## HfCoSi (space group #62)
LDA results
density of states within about 0.4 eV of the Fermi level: 0.686 states/eV per atom

## (010)-oriented Hg2ZnSeTe2 surface (space group #8), 8.8-Å-thick slab
r2SCAN results
mean distance to the nearest neighbour: 2.563 Å
distance between the film's outermost nuclei: 7.335 Å
shortest distance between two atoms: 2.391 Å

## Ba2CuO3 (space group #71), substitutional tantalum on the copper site, sublattice concentration 1/5
vdW-DF3-opt2 results
remark: doubtful: it includes the strain energy of another functional's geometry
substitution energy: -3.7 eV

## Y3BiMo4N12 (space group C2)
PBEsol results
volume: 15 Å³ per atom

## YSc5InN7 (space group #8), neutral interstitial lithium atom, cell size N_atoms = 28
vdW-DF-cx results
theoretical widest gap near the Fermi level: 0.629 eV
theoretical gap between filled and empty levels: 0.000 eV

## W3Mo2S10, neutral sulfur vacancy (site 4 of 5) in a sheet, 30-atom supercell, referenced to the pure elements
r2SCAN results
formation energy: 3.2 eV

## W3MoO8 (space group Cm), neutral O vacancy (site 4 of 8), 36-atom cell
AM05 results
density of states within about 0.4 eV of the Fermi level: 0.292 states/eV per atom

## SrHfO3 (space group #148), neutral interstitial lithium atom, cell size N_atoms = 30
WC results
remark: doubtful: the k-mesh, or the interpolation on it, may be too coarse
net spin moment of the cell: 0.125 μB
largest spin moment on one atom: 0.005 μB

## Ta4FeCo (space group #97)
HISS results
density of states within about 0.2 eV of the Fermi level: 0.592 states/eV per atom

## Hf3C2 (space group #166)
MS-PBEl results
theoretical band gap: 0.0 eV

## YAuBi2 (space group #123), neutral yttrium on the bismuth site, 32-atom supercell, referenced to the pure elements
r2SCAN results
formation energy: -2.0 eV

## Mg4La2RhAg (space group #38), substitutional calcium on the lanthanum site (13-fold site), sublattice concentration 1/8
PBEsol results
substitution energy: 0.0 eV